We ran r2SCAN on P solute atom in the Σ9 (221)/[11̄0] symmetric tilt GB of face-centred cubic Cu (0.77 nm² per solute atom) (remark: this method missed its lab check) and found that its segregation energy at the most stable site, relative to a substitutional site in bulk Cu (negative = favorable segregation) is -0.61 eV.
We ran r2SCAN on Pt segregant at the N-terminated Cu(111)/TiN(111) coincidence interface (solute at an Cu site, 0.8 Å from the interface plane, 0.66 nm² of interface per solute atom, matching 4:3 surface unit cells, rotated 30°, TiN at -2.4% and -2.4% strain) (remark: not checked against measurements; an idealized interface, with no sites tried inside the TiN) and found that its energy change on moving the solute from a substitutional site in bulk Cu to the segregation site is 0.97 eV.
When F at the coincidence interface of Cu(111) with Ta-terminated WC-type TaN(0001) (substituting on the most compressed Cu site, one solute atom per 0.66 nm², matched at 4:3 surface cells, rotated by 30°, TaN strained by -0.6% and -0.6%) is calculated with r2SCAN (remark: not checked against measurements; an idealized interface, with no sites tried inside the TaN; the two sides sheared, so it depends on the coverage), the energy change on moving the solute from a substitutional site in bulk Cu to the segregation site is 0.09 eV.
When Ru at the coincidence interface of Cu(111) with Si-terminated 3C-SiC(111) (one solute atom per 0.72 nm², matched at 13:9 surface cells, rotated by 13.9°, SiC strained by -1.4% and -1.4%) is calculated with PBEsol (remark: not checked against measurements; an idealized interface, with no sites tried inside the SiC), the segregation energy at the most stable site, relative to a substitutional site in bulk Cu (negative = favorable segregation) is -0.99 eV.